DFT results

DFT (LDA) predicts that a (10-10)-oriented surface of PbMg5 in P-62m, hexagonal (19.3 Å slab) has an electronic density of states near the Fermi level (within about 0.2 eV) of 0.462 states/eV per atom. SevenNet-0 (machine-learned potential) gives NiCo2Mn in Pmm2, orthorhombic a V/N of 11 A^3/atom. DFT-PBE gives the (11-20) surface of MgZnO2 in R3m (8.2 Å film) an E_vac − E_VBM of 5.5 eV. DFT-PBEsol predicts that Br on the S site (Br(S)) in SrS2 in I4/mcm, tetragonal (1/16 substitution) has a substitution energy of 0.3 eV. PBE+D3(BJ) gives a (110)-oriented surface of AlAs (10.0 Å slab) an electron affinity χ of 4.5 eV. As measured, AlAs (F-43m) has an electron affinity of 3.5 eV (approximate value). PW91 predicts that a neutral La vacancy in LaMn2Ge2 in I4/mmm (25-atom cell, from the pure elements) (remark: doubtful: it includes the strain energy of another functional's geometry) has a defect formation enthalpy ΔHf of 3.8 eV. DFT (r2SCAN) gives B on the Si site (B(Si)) (site 4 of 4) in MoSi4C5 in P3m1, trigonal (1/16 substitution) a substitution energy of 1.5 eV. DFT (r2SCAN) predicts that MoWTa in Fmm2, orthorhombic has an electronic density of states near the Fermi level (within about 0.2 eV) of 0.450 states/eV per atom and a mean carrier speed at the Fermi energy of 7.828 10⁵ m/s. PBE0@PBE gives a sheet of BiSb3Se3Te3 in Cm (2 layers) a computed bandgap of 1.2 eV. r2SCAN+D3(BJ) gives a (101)-oriented surface of Bi2O2S in I4/mmm, tetragonal (10.9 Å slab) an electron affinity χ of 2.8 eV. vdW-DF-cx gives CuNiCo in P3m1, trigonal an electronic density of states near the Fermi level (within about 0.4 eV) of 1.075 states/eV per atom, a spin polarisation in the vicinity of the Fermi level of -61.88 % and a largest local spin magnetic moment μ_spin of 1.567 Bohr magnetons. MACE-MPA-0 (machine-learned potential) predicts that WZrSi in P-62m, hexagonal has a V/N of 17 A^3/atom. DFT (LDA) predicts that ZrCo2Si2 in I4/mmm, tetragonal (remark: doubtful: it includes the strain energy of another functional's geometry) has a ΔEf of -0.9 eV atom⁻¹. DFT-PBE predicts that a neutral C vacancy (V(C)) (site 3 of 4) in SnSi5C6 in R3, rhombohedral (24-site supercell) has a mean radial displacement of the defect's first coordination shell (positive outward) of 0.012 Å and a maximum host-atom displacement of 0.037 Å. MACE-MPA-0 (machine-learned potential) predicts that AlInBAs3 in P3m1, trigonal has a second-order elastic constant C44 of 22.41 GPa. DFT-PBEsol predicts that a (11-20)-oriented surface of ordered Sc0.5Al0.5N in P3m1, trigonal (5.0 Å slab) has a mean nearest-neighbour (NN) spacing of 1.891 Å, a vertical distance between the film's topmost and bottommost nuclei of 3.471 Å and a minimum atomic pair distance r_min of 1.817 Å.